Calculations on a complex of a Ba-on-Hf substitution and the H interstitial in m-HfO2 (charge -1, atom: Ba with 7 O at 2.35 to 2.62 Å and 1 H at 2.84 Å, part of the defect) with PBEsol ΔSCF on r2SCAN geometries (remark: such values missed their lab check, which had only other elements) yield a Ba 3d core-level binding energy shift relative to substitutional Ba on the Hf site in charge state -2 of 0.31 eV.
With ωB97M-V//ωB97X-D3(BJ), we obtain for the reaction of Si(CH3)4 with N2H4 to form Si(CH3)3(NHNH2) and CH4 in the gas phase an enthalpy of reaction at 298 K of -61.1 kJ mol⁻¹, a ΔG_rxn (100 °C, 1 bar) of -62.5 kJ mol⁻¹, a ΔG_rxn (200 °C, 1 bar) of -62.6 kJ mol⁻¹, a ΔG_rxn (300 °C, 1 bar) of -62.7 kJ mol⁻¹ and a ΔG_rxn (400 °C, 1 bar) of -62.7 kJ mol⁻¹.
With r2SCAN+rVV10, we obtain for the band of the bend of OH bonded to two Zn (the higher in wavenumber of 2 such; one mode per cell) at the reacting site after the step O-H* + MoO2Cl2 → O-MoO2Cl* + HCl on amorphous InGaZnO4 surface model (OH coverage = 6.9 nm⁻²) (computational cell 1.2 nm² in area) (remark: such values missed their lab check in r2SCAN+rVV10; one small patch, and a learned potential made the glass; the product may have lower forms) a ν̃_harm of 809 cm-1.
With hybrid DFT (HSE06), we obtain for a Ga dangling-bond centre with two As and one O neighbours near the interface of Al2O3 and cation-terminated In0.5Ga0.5As(001) (0.5 Å into the In0.5Ga0.5As from interface 1, the upper cation-terminated (001) face of In0.5Ga0.5As against Al2O3, total charge 0, reaction: among the atoms of Ga• + NH3, a step that breaks N-H and forms Ga-H and Al-O) (remark: one path at one site in one model; a more direct path may be much lower; an end point may not be fully relaxed; not checked against measurements) a transition-state energy relative to the isolated neutral dangling bond and gas-phase NH3 of 1.56 eV.
Calculations on the reaction Hf(OiPr)2* + 2 F* → Hf vacancy + HfF2(OiPr)2(g) at a top Hf atom (originally bonded to 6 F) on HfF4(100) facet (periodic surface cell, 1.52 nm² in area) with HSE06-D3(BJ)//r2SCAN+rVV10 (remark: not checked against measurements; a state may be metastable) yield a desorption energy of the volatile etch product of 3.99 eV.
Calculations on the reaction O-BBr2* + H2O → O-BBr(OH)* + HBr (co-reactant's ligand exchange; following O-H* + BBr3 → O-BBr2* + HBr; the grafted B is bonded to one O of the surface) on (101)-oriented alpha-cristobalite SiO2 with a silanol number of 4.9 OH/nm2 (all single silanols) (simulation box cross-sectional area: 1.63 nm2) with r2SCAN+rVV10 yield a final-state B–O bond length (new bond) of 1.35 Å and a final-state H–O bond length (new bond) of 0.97 Å.
Calculations on an Os-on-Ti substitution in tetragonal SrTiO3 (No. 140) (charge -1, spin 1/2, about C4h symmetry, nucleus: O with 1 Ti at 1.90 Å, 1 Os at 1.99 Å and 2 Sr at 2.70 Å, 1.99 Å from the atom with the most spin, mean of 4 alike) with hybrid DFT (HSE06) (remark: some of the distortion may be the host's own) yield a ¹⁷O principal hyperfine coupling constant (smallest in magnitude) of 3.73 MHz, an oxygen-17 hyperfine interaction tensor eigenvalue with the middle absolute value of 8.01 MHz, an oxygen-17 hyperfine interaction tensor eigenvalue farthest from zero of -14.4 MHz and a core correction A1c to the ¹⁷O Fermi-contact hyperfine coupling of 5.90 MHz.
With harmonic transition-state theory on rev-vdW-DF2, we obtain for H2O* → OH* + H* on O-precovered, Si-terminated Mo3Si(110) (17.7 O/nm²) (slab area 1.35 × 10⁻¹⁴ cm² per cell) (remark: this method missed its lab check on clean surfaces' barriers; the layer has a lower arrangement that the search missed; the barrier may be far too high, as the path may not begin at the reactant's lowest pose; the surface itself rearranges; counts from the reactant's rearranged layer; the top may be too high, as its layer is in a higher form than the reactant's; may include a further rebuilding of the surface; only an estimate, as no saddle converged; may be too fast, as any rise to the separated fragments isn't counted) a log10 of the reactive sticking probability at 300 °C, assuming no blocking by the layer of -10.6.
With r2SCAN+rVV10, we obtain for a single Cu adatom on Al(111) under 3% of biaxial compression (remark: this method missed its lab check on metal adatoms) an energy change on adsorbing an isolated atom on the surface (negative if bound) of -2.888 eV.
Calculations on W_Si at the Si core of the basal-plane 90° Shockley partial dislocation in SiC (No. 186) (4H polytype, Burgers vector 1/3⟨1-100⟩, line along ⟨11-20⟩, glide plane (0001), core structure: glide set, with the double-period reconstruction, one defect per 12.3 Å of line) with HSE06 on r2SCAN geometries (remark: the same calculation in r2SCAN missed its lab check in Si) yield an Eb to the dislocation (Eb > 0 attractive), EF − E_VBM = 0.6 eV of 0.72 eV and an Eb to the dislocation (Eb > 0 attractive), EF − E_VBM = 2.91 eV of 1.38 eV.
With RPBE on PBEsol geometries, we obtain for Sc substituting for Mo at a ⟨100⟩ edge dislocation in Mo (No. 229) (b = ⟨100⟩, line direction ⟨011⟩, slip plane (011), defect spacing of 8.9 Å along the line) (remark: the same calculation in r2SCAN missed its lab check in other metals) a binding energy to the dislocation (positive = attractive) of 1.12 eV.
Calculations on a Si dangling bond (backed by three Si, a centre of the Pb family) near the interface of SiO2/Si(001) interface (0.9 Å into the Si from interface 1, total charge 0, reaction: Si• + H2 → Si-H + H) with r2SCAN + transition-state theory with a kT/h prefactor (remark: one path at one site in one model; the released atom ends up bonded, not free; the products have a lower arrangement; the same calculation in HSE06 missed its lab check) yield a decadic logarithm of the ZPVE-corrected rate constant of the reverse reaction in s⁻¹ at 125 °C of 10.8 and a decadic logarithm of the ZPVE-corrected rate constant of the reverse reaction in s⁻¹ at 400 °C of 11.9.